First-principles data

## Mn2Ti7N9 (manganese titanium nitride) [No. 225], neutral nitrogen vacancy (V(N)), N-rich
DFT-r2SCAN results
ΔE_f: 0.75 eV